Simulation summary

amorphous SiO2 surface with 4.1 OH groups per nm², band of the bend of OH bonded to Si (the lower in wavenumber of 2 such; 2 modes per cell) at the reacting site after the step O-H* + SiMe3(OEt) → O-SiMe2(OEt)* + CH4, 1.5 nm² cell by rev-vdW-DF2 (remark: not checked against measurements; one small patch, and a learned potential made the glass; the product may have lower forms) => integrated IR absorption intensity per cell, polarised along the surface normal 130 km/mol
Si(001)-(2×1) surface terminated with hydrogen except at the reaction site, band of the bend of SiH bonded to Ge and two Si (2 modes per cell) at the reacting site after the step Ge2H6(g) → Ge2H5* + H* (at the two atoms of one dimer (bare Si and bare Ge)), 2.4 nm² cell by rev-vdW-DF2 (remark: not checked against measurements; the product may have lower forms) => integrated IR absorption intensity per cell, polarised along the surface normal 13 km/mol
bare amorphous InGaZnO4, band of the rock of CH3 bonded to two Zn (mixed with the motion of the slab's own bonds; the lower in wavenumber of 2 such; one mode per cell) at the reacting site after the step AlMe2* → AlMe* + Me* (earlier: AlMe3 monomer dissociates at its bond to Me), 1.2 nm² cell by rev-vdW-DF2 (remark: not checked against measurements; one small patch, and a learned potential made the glass; the product may have lower forms) => integrated IR absorption intensity per cell, polarised along the surface normal 1.6 km/mol
clean Ru(0001), band of the symmetric Ru-Ti stretch of Ti bonded to two Cl and four Ru (mixed with the symmetric Ti-Cl stretch of Cl bonded to Ru and Ti; one mode per cell) at the reacting site after the step TiCl3* → TiCl2* + Cl* (earlier: TiCl4 dissociates at its bond to Cl), 1.0 nm² cell by r2SCAN+rVV10 (remark: not checked against measurements; the product may have lower forms) => integrated IR absorption intensity per cell, polarised along the surface normal 12 km/mol
β-Si3N4(0001) surface terminated with 6.0 NH2 and 6.0 NH per nm², band of the bend of NH bonded to Hf and Si (one mode per cell) at the reacting site after the step N-Hf(NH2)(NEtMe)2* + NH3 → N-Hf(NH2)2(NEtMe)* + HNEtMe (earlier: Hf(NEtMe)4 binds at N-H and loses NEtMe as HNEtMe, then NH3 replaces the grafted group's NEtMe with NH2, releasing HNEtMe), 1.5 nm² cell by r2SCAN+rVV10 (remark: not checked against measurements; the product may have lower forms) => integrated IR absorption intensity per cell, polarised along the surface normal 100 km/mol